[RPBE] Nb3VSe8 [P3m1]: N(E) within ~0.4 eV of E_F = 0.645 states/eV per atom, spin polarization P close to the Fermi level = -8.85 %, largest on-site spin moment = 0.946 Bohr magnetons
[PBE] Rb₆SbPTe₈ [Amm2]: E_f = -0.64 eV per atom